First-principles data

Crystal & System & Method & Remark & Binding energy Eb of the tantalum 4f7/2 level with respect to the Fermi energy after calibration to one experimental line [eV] \\
\hline
bare cubic TaN(100), distorted & surface Ta atom (bonded to H and 5 N; 0.5 Å below the adsorbate-free surface's top heavy atom) beside reacted EtCOOH (split into C3H5O2 (on Ta) and H (on Ta)), coverage 0.65 per nm² & RPBE ΔSCF on r2SCAN+rVV10 geometries & its lab check passed, but had no case like this; the thin slab distorts; the surface is metastable, as it has a lower form; the slab is probably too thin, so it may be 0.4 eV off; its calibration, in a metal, may not carry over; other products may be lower & 23.65 \\